Calculated properties

| crystal | space group | system | theory | calculated lowest direct bandgap [eV] |
|---|---|---|---|---|
| Cs3Br2I | No. 164 | on the lattice of Cs3Cl2I | HSEsol | 4.915 |